Computed values

When SnS2 (hexagonal, P-3m1) is measured, the density is 4.5 g/cm³. Within PBE, trigonal tin disulfide (No. 164) is found to have a ρ_calc of 3.66 g/cc, an E_hull (compound itself excluded from the hull) of -44 meV atom⁻¹ and an E_coh per atom of 3.48 eV atom⁻¹.
Within r2SCAN+rVV10, cubic perovskite cesium germanium iodide is found to have a ρ_calc of 4.79 g/cc, an E_hull (compound itself excluded from the hull) of 10 meV atom⁻¹ and an E_coh per atom of 2.76 eV atom⁻¹.
Within PBE, monoclinic Na₃ICl₂ (No. 15) is found to have a ρ_calc of 2.28 g/cc, an E_hull (compound itself excluded from the hull) of 48 meV atom⁻¹ and an E_coh per atom of 2.85 eV atom⁻¹.
Within r2SCAN+rVV10, NaLiBiSb (P212121) is found to have a ρ_calc of 5.25 g/cc and an E_coh per atom of 2.39 eV atom⁻¹.
Within r2SCAN+rVV10, trigonal GdGaI (No. 164) is found to have a ρ_calc of 6.72 g/cc, an E_hull (compound itself excluded from the hull) of -77 meV atom⁻¹, an E_coh per atom of 4.13 eV atom⁻¹ and an electronic DOS g(EF) of 0.11 per eV per atom.
monoclinic Na₃OsO₆ (No. 4) was studied in r2SCAN, where its ρ_calc equals 4.63 g/cc, its E_hull (compound itself excluded from the hull) equals 52 meV atom⁻¹ and its E_coh per atom equals 4.19 eV atom⁻¹.
Cd2AuScTe4 (P-3m1) was studied in r2SCAN, where its ρ_calc equals 5.85 g/cc and its E_coh per atom equals 3.02 eV atom⁻¹.
Within r2SCAN+U, monoclinic AgFe(SO₄)₂ (No. 12) is found to have a ρ_calc of 3.86 g/cc.
tetragonal Ba₂RhO₄ (No. 139) was studied in r2SCAN, where its ρ_calc equals 6.86 g/cc, its E_coh per atom equals 5.13 eV atom⁻¹ and its electronic DOS g(EF) equals 0.40 per eV per atom.
In experiments on SnS (Pnma), the cohesive energy is 682 kJ/mol, or 3.53 eV per atom (heats of formation). In experiments on SnS (herzenbergite, Pnma), the density is 5.22 g/cm³. cubic tin monosulfide (No. 221) was studied in PBE, where its ρ_calc equals 5.61 g/cc, its E_hull (compound itself excluded from the hull) equals 312 meV atom⁻¹, its E_coh per atom equals 3.26 eV atom⁻¹ and its electronic DOS g(EF) equals 0.56 per eV per atom.
Within r2SCAN, orthorhombic Cs₂AlF₇ (No. 65) is found to have a ρ_calc of 4.10 g/cc and an E_coh per atom of 3.95 eV atom⁻¹.
Experimentally, CrI2 (phase not stated) has a density of 5.2 g/cm³ and a cohesive energy of 2.65 eV per atom (heats of formation). trigonal chromium(II) iodide (No. 163) was studied in r2SCAN+rVV10, where its ρ_calc equals 5.32 g/cc, its E_hull (compound itself excluded from the hull) equals 56 meV atom⁻¹, its E_coh per atom equals 2.76 eV atom⁻¹ and its electronic DOS g(EF) equals 0.64 per eV per atom.